Calculated properties

the lutetium scandium aluminum oxide Lu2ScAlO6 (No. 12) (+3% [010] uniaxial strain, lateral dimensions fixed) was studied in MACE-MPA-0 (machine-learned potential), where its strain-induced change in total energy equals 8.672 meV/atom and its axial stress under uniaxial loading (tensile positive) equals 8.083 GPa.
Ba2SbTaO6 (No. 148) (under 6 GPa pressure) was studied in PET-OMat-S (machine-learned potential), where its cell volume per atom equals 15.1 A^3/atom.
Within LAK, Hf2ZrSiO8 (No. 111) (lattice parameters set to Hf2ZrTiO8 values) is found to have an electron effective mass of 2.64 m0.
Within PBEsol, rock-salt HfN (Fm-3m) is found to have an E_form of -1.96 eV per atom. Measurements on it find a formation enthalpy of -369.3 kJ/mol (298 K).
Within PBEsol+DMFT, CaNiPt3S5O3 (Cm) (remark: not the ground state) is found to have a highest long-lived on-site d-electron moment in the paramagnetic (PM) phase of 1.730 Bohr magnetons and an instantaneous d-shell moment (maximum over sites) of 1.814 Bohr magnetons.
Within r2SCAN+D3(BJ), C10H4Br2N4S4 (P21/c) (at 3 GPa) is found to have a first-shell H bond distance (max.) of 1.080 angstrom and a volumetric change of -13.66 %.
Within r2SCAN+D3(BJ), Y3Pd2In3 intermetallic (No. 189) (biaxially strained by -1.6% in the (0001) plane) is found to have a calculated bandgap of 0.00 eV.
Fe7Ni9 intermetallic (No. 139) was studied in EAM (force field) (remark: not the ground state; doubtful: it relaxed to a cell whose proportions differ from the given one's by over 8%), where its bulk elastic modulus equals 143 GPa.
Within PET-OMat-S (machine-learned potential), Co2Pd2Fe3 intermetallic (No. 107) (remark: doubtful: it relaxed to a cell whose proportions differ from the given one's by over 8%) is found to have a bulk elastic modulus of 174 GPa.
the titanium hafnium carbide Ti3HfC4 (No. 65) (biaxially strained by -2% in the (001) plane) was studied in r2SCAN, where its length of lattice vector a equals 6.119 angstrom, its lattice constant b equals 8.654 angstrom, its lattice constant c equals 3.161 angstrom, its density equals 7.344 g/cc, its average nearest-neighbor distance equals 2.153 angstrom and its minimum first-shell coordination distance d_min of C equals 2.121 angstrom.
Within rVV10, Ta4Se3S5 (No. 8) (Cm chemical order, 58% hetero-pairs) is found to have a cell volume per atom of 21.5 A^3/atom.
Within r2SCAN+D3(BJ), Cs2U2O7 (C2/m) (+1.5% biaxial strain in the (001) plane) is found to have a calculated direct gap Eg,dir of 1.935 eV.